Calculated properties

With r2SCAN, we obtain for interstitial H in amorphous In-Ga-Mg oxide (In:Ga:Mg = 1:1:1) (charge -1, with H bonded to Ga at 1.67 Å, Mg at 2.15 Å, and 2.49 Å from the nearest O) (remark: a learned potential made the glass; this method's wavenumbers just missed their lab check) a highest harmonic wavenumber of H of 1534 cm-1 and a Bader charge of H of -0.56 e.